Calculated properties

We ran DFT (r2SCAN) on orthorhombic CdCu2GeTe2Se2 [Fmm2] and found that its density is 5.832 g/cm3, its average nearest-neighbor distance is 2.499 Å, its a-axis length is 8.446 Å, its unit-cell parameter b is 8.491 Å, its lattice parameter c is 11.52 Å and its avg. distance from Te to its 4 NNs is 2.632 Å.
We ran DFT (PBEsol) on tetragonal Cs2PoI6 [I4/m] and found that its density is 5.104 g/cm3, its average nearest-neighbor distance is 3.217 Å, its a-axis length is 8.252 Å, its lattice parameter c is 11.81 Å and its mean bond length between the Cs site and its 8 nearest neighbours is 4.069 Å.